DFT results

According to MACE-MPA-0 (machine-learned potential), monoclinic Pb<sub>2</sub>BiTaO<sub>6</sub> (#12) (-3% biaxial strain parallel to (100)) has a strain energy per atom of 20.28 meV per atom and an avg. in-plane stress (+ = tension) of -7.201 GPa.

At the MACE-MPA-0 (machine-learned potential) level, orthorhombic TiZrNiSi<sub>3</sub> (#38) shows a formation energy per atom of -0.52 eV/atom.

According to DFT (r2SCAN), tetragonal Ca<sub>2</sub>Pt<sub>2</sub>Pd<sub>2</sub>P<sub>3</sub> (#119) has a mean atomic volume of 17.9 Å^3/atom.

According to DFT (r2SCAN), orthorhombic Sr<sub>2</sub>Pd<sub>2</sub>Al (#43) (+1% biaxial strain parallel to (001)) has a calculated band gap of 0.00 eV.

At the MACE-MPA-0+D3(BJ) (machine-learned potential) level, monoclinic BeCuGaTe<sub>3</sub> (#9) shows a formation energy per atom of -0.23 eV/atom.

According to DFT-PBEsol, tetragonal FePt<sub>2</sub>Ga (#123) has a density of electronic states g(E) within roughly 0.2 eV on either side of the Fermi level of 0.867 states/eV per atom, an avg. Fermi velocity v<sub>F</sub> of 1.932 10⁵ m/s, a spin polarization near E<sub>F</sub> of -85.61 %, a maximum local spin moment of 2.793 μ_B, an orbital part of the moment on the most strongly magnetic element of 0.129 μ_B and a G<sub>VRH</sub> of 73.80 GPa.

At the PET-OMat-S (machine-learned potential) level, monoclinic Ca<sub>4</sub>SbBr<sub>5</sub> (#12) (uniaxial strain ε = -1.5% along [010]) shows a mean atomic volume of 34.4 Å^3/atom.

According to PET-OMAD-S+D3(BJ) (machine-learned potential), BTe3O3F15 (P63/m) (+3% biaxial strain in the (0001) plane, other dimensions held) has a strain energy per atom of 2.140 meV per atom and an avg. in-plane stress (+ = tension) of 0.613 GPa.